First-principles data

r²SCAN with spin–orbit coupling predicts that B₂C₄Ca₉Cl₈ (space group Cmcm) has an energy separation of the spin-split valence bands of 0.00 meV, an α (VB spin splitting) of 0.00 eV Å, a spin splitting of the conduction band of 0.00 meV and a spin-splitting parameter α of the conduction band of 0.00 eV Å. r²SCAN with spin–orbit coupling predicts that F₈GeZn₃ (space group Cm) has an energy separation of the spin-split valence bands of 4 meV and a spin splitting of the conduction band of 0.00 meV.